DFT (PBEsol) run on Hf4RhAu intermetallic [P4/mmm], neutral Rh-site vacancy, 24-atom cell, μ_i = μ_i(pure element) finished: defect formation enthalpy ΔH_f = 2.48 eV
DFT (PBEsol) run on cadmium zinc sulfide Cd3ZnS4 [Cc], neutral interstitial H, 32-atom cell, μ_i = μ_i(pure element) finished: defect formation enthalpy ΔH_f = 1.91 eV
hybrid DFT (HSE06) run on tin germanide SnGe7 [P-4m2], neutral Ge-site vacancy (site 2 of 4), 32-atom supercell, Ge-rich conditions (remark: doubtful: it includes the strain energy of another functional's geometry) finished: defect formation enthalpy ΔH_f = 2.37 eV
DFT (PBEsol) run on zirconium titanium niobium nitride Zr3TiNb3N8 [R-3m], neutral N-site vacancy (6-fold site), 30-atom cell, μ_i = μ_i(pure element) finished: defect formation enthalpy ΔH_f = 2.81 eV